* (010) orthorhombic AlVMoO7 surface (space group Pnma, no. 62), top layer a half-occupied layer of O, then a half-occupied layer of O, AlVMoO3, 2 O, 2 O and AlVMoO3: r2SCAN vertical relaxation of surface oxygen (negative towards the centre of the slab) 0.12 Å
* (100) orthorhombic SrMg4Au surface (space group Pmma, no. 51), top layer a half-occupied layer of Mg, then Mg and SrMgAu: r2SCAN tensile surface stress τ averaged over in-plane directions 0.2 N/m
* pyrochlore Y2Ge2O7 (space group Fd-3m), O vacancy, site 48f at 0.42 0.12 0.12, in the growth that favours it most: r²SCAN with HSE06 band edges (remark: further charges may be stable) formation energy with the Fermi level at midgap 0.72 eV
* tetragonal ZnIn2SnP4 (space group I-42m, no. 121), C_P center: HSE06 (0/1−) CTL above the VBM 0.03 eV, (0/1−) CTL below the CBM 1.42 eV
* (001) monoclinic Ni3PtSi4 surface (space group Pm, no. 6), top layer Si, then Ni, Ni, Si and Si and, on the other side, top layer Si, then Pt: r2SCAN average surface energy 1.76 J/m^2, directionally averaged mean tensile surface stress f 0.7 N/m
* KTP-type KSnO(PO4), Sb_Sn center, 4a (0.25, 0.75, 0.8): r²SCAN with HSE06 band edges (remark: further charges may be stable) (1+/1−) CTL above the VBM 4.06 eV, (1+/1−) CTL below the CBM 1.12 eV
* Sr4Ir0.25Pd0.75O6 (space group R-3c), random alloy: r2SCAN energy of mixing 0.2 meV atom⁻¹, regular solution parameter Ω 0.010 eV per shared site, net magnetic spin moment μ_spin 0.02 μB/atom, density ρ 5.87 g/cm3, (V − V_Vegard)/V_Vegard 0.0 %
* SrSi0.25Ge0.75O3 (space group C2/c, no. 15), random-alloy phase: HSE06 calculated bandgap 5.40 eV
* BaSiO3 (space group P212121), F on O's site, site 4a at 0.24 0.61 0.83: HSE06 (1+/1−) CTL above the VBM 4.71 eV, (1+/1−) CTL below the CBM 1.68 eV
* monoclinic MgP4 (space group P2_1/c, no. 14), Si_P center, atomic position 4e: 0.4, 0.61, 0.1: r²SCAN with HSE06 band edges (0/1−) CTL above the VBM 0.10 eV, (0/1−) CTL below the CBM 1.10 eV
* (100) monoclinic CuAs2O6 surface (space group C2/c, no. 15), top layer O, then O, As and O: r2SCAN Cu magnetic moment (topmost sites, within atomic spheres) 0.68 Bohr magnetons
* monoclinic Pb2NbO2(SeO3)2Cl (space group P2_1, no. 4), Vac_O center, 2a (0.33, 0.51, 0.76): DD-RSH-CAM (remark: further charges may be stable) (2+/0) CTL above the VBM 2.92 eV, (2+/0) CTL below the CBM 1.73 eV